Crystal  Space group  Case  Method  Mean distance to the nearest neighbour [Å]  Distance between the film's outermost nuclei [Å]  Shortest distance between two atoms [Å]
rutile titania(1 1 0)  -  16.1 Å thick film  DFT-LDA  1.879  15.42  1.800
TaTiAl8  P2/m  (110) surface, 10.2 Å film  DFT (PBE)  2.702  9.095  2.644